Calculated properties

At the DFT (r2SCAN) level, monoclinic Ga2InMg2Ru (C2/m, monoclinic) shows a heat of formation of -0.21 eV atom⁻¹.